Simulation summary

With RPBE, we obtain for a Ta₃Zr₂Si₄(100) slab [P2₁/c] (remark: on (100), next to Ta) a RPBE activation energy for H₂* dissociation of 0.03 eV.